First-principles data

Compound  Symmetry  Functional  Result  measured
InTcZr₂  P4/mmm  DFT-r2SCAN  density 8.23 g/cm^3; signed distance to the hull of all other phases (positive above) -8 meV atom⁻¹; cohesive energy 5.47 eV/atom; density of states at the Fermi level 0.26 per eV per atom  -
Sn₃Sb₂  R3̄m  rev-vdW-DF2  density 6.67 g/cm^3; density of states at the Fermi level 0.444 per eV per atom  -
SnCl2F2  Cmce  rev-vdW-DF2  density 3.29 g/cm^3; signed distance to the hull of all other phases (positive above) -35 meV atom⁻¹  -
RhPd2CdPb2  Cmmm  DFT-r2SCAN  density 11.02 g/cm^3; signed distance to the hull of all other phases (positive above) 59 meV atom⁻¹; cohesive energy 3.63 eV/atom; density of states at the Fermi level 0.38 per eV per atom  -
Bi₂NiSe  R3̄m  DFT-PBEsol  density 9.76 g/cm^3; density of states at the Fermi level 0.39 per eV per atom  -
GaZr  I4₁/amd  DFT-r2SCAN  density 5.72 g/cm^3; signed distance to the hull of all other phases (positive above) 782 meV atom⁻¹; cohesive energy 4.21 eV/atom; density of states at the Fermi level 0.41 per eV per atom  -
KSr3PaO6  R-3c  DFT-r2SCAN  density 5.61 g/cm^3; signed distance to the hull of all other phases (positive above) 68 meV atom⁻¹; cohesive energy 5.81 eV/atom  -
NaGeAsS  P3m1  DFT-r2SCAN  density 3.56 g/cm^3; cohesive energy 3.24 eV/atom  -
Pt₃SrP  I4mm  DFT-PBEsol  density 13.10 g/cm^3; density of states at the Fermi level 0.74 per eV per atom  -
LuBa₂NaF₈  Cm  DFT-r2SCAN  density 4.95 g/cm^3; cohesive energy 5.35 eV/atom  -
half-Heusler RuVSb  -  DFT-r2SCAN  density 8.39 g/cm^3; signed distance to the hull of all other phases (positive above) 14 meV atom⁻¹; cohesive energy 4.82 eV/atom  -
ThSiS  Imm2  DFT-r2SCAN  density 7.33 g/cm^3; cohesive energy 6.03 eV/atom; density of states at the Fermi level 0.093 per eV per atom  ThSiS (tetragonal, P4/nmm): density 7.37 g/cm³ (powder, experimental density)